{"compound": "an As dangling bond (backed by one As, one Ga and one In) near the interface of Al2O3 on As-terminated In0.5Ga0.5As(001)", "system": "1.3 Å into the In0.5Ga0.5As from interface 1, the upper As-terminated (001) face of In0.5Ga0.5As against Al2O3, total charge 0, reaction: As-H + HF → As-F + H2", "method": "RPBE", "remark": "one path at one site in one model; an end point may not be fully relaxed; more than one step, with one saddle converged; the path dips below its start; not checked against measurements", "ΔE‡ (forward) [eV]": 1.13}
{"compound": "gas-phase reaction GaCl2(NEtMe) → GaCl2 + NEtMe", "method": "a collision-limit estimate on ωB97M(2)//PBE0-D3(BJ)", "remark": "not checked against measurements", "log10 of the upper-bound first-order rate constant (s⁻¹) in the high-pressure limit at 200 °C": -15.6, "log10 of the upper-bound first-order rate constant (s⁻¹) in the high-pressure limit at 300 °C": -9.4, "log10 of the upper-bound first-order rate constant (s⁻¹) in the high-pressure limit at 400 °C": -5.1}
{"compound": "hydrogenated amorphous carbon (a-C:H) with 36% H (modelled as C96H54)", "system": "one HCl molecule", "method": "PBE0-D3(BJ) on r²SCAN+rVV10 geometries", "remark": "not checked against measurements; the glass is a bond-switching model; for the intact gas, which may also react with the glass", "median over 5 cells of the minimum solution energy (relative to the free gas, negative if bound) [eV]": -0.44}
{"compound": "In-Zn-O in the amorphous phase (In:Zn at. ratio 1:3)", "system": "O atom (bonded to 4 Zn; 3.88 Å from the defect) at interstitial H (charge -1; as H on metal; nearest metals Zn at 1.6 Å, Zn at 1.9 Å, In at 2.9 Å, Zn at 3.0 Å and Zn at 3.0 Å)", "method": "HSE06 on r²SCAN geometries", "remark": "such values missed their lab check; a learned potential made the glass; usually not the lowest form at this charge", "¹⁷O quadrupole coupling C_Q (eQV_zz/h) [MHz]": 2.82}
{"compound": "gaseous Al(NEt2)2", "system": "name: bis(diethylamido)aluminium", "method": "ωB97M-V without VV10//ωB97X-D3(BJ)", "molecular dipole moment [D]": 0.46}
{"compound": "diamond cubic elemental silicon", "system": "substitutional Sn impurity adjacent to a substitutional S impurity, spin-polarized, total moment 0 μB at charge state +2 and 1 μB at charge state +1", "method": "r²SCAN", "remark": "this method missed its lab check", "(2+/+) charge transition level above the VBM [eV]": 0.29, "(2+/+) charge transition level below the CBM [eV]": 0.48}
{"compound": "the aqueous cleavage of the Si-N bond of Si(OSiH3)2(OH)-NHSiH3 (a cluster model of silicon oxynitride) by HF with H3O⁺", "system": "3 further explicit waters, etchant at 1 mol/L, its parts already together, associative path", "method": "r²SCAN-D4/SMD//B3LYP-D4", "remark": "this method missed its lab check; ωB97M-V's Si-N barriers are far below those from measured etch rates", "activation free energy at 25 °C (largest rise from the reactants or any earlier minimum) [kJ/mol]": 29.6, "log10 of the Eyring rate constant per bond (s⁻¹) at 25 °C and 1 M preassociated etchant": 7.6}
{"compound": "RuAl", "space_group": "Pm-3m", "system": "F trapped at a vacancy of Al, F next to 2 Al and 2 Ru, one Ru atom moved from its own site to a site of Al, including the vacancy's formation, F taken from HF with release of H2, removed Al referred to the pure element", "method": "r²SCAN+rVV10 on rescaled r²SCAN geometries", "remark": "not checked against measurements", "solution energy without ZPE correction [eV]": 4.47, "solution energy including r2SCAN zero-point energy [eV]": 4.40}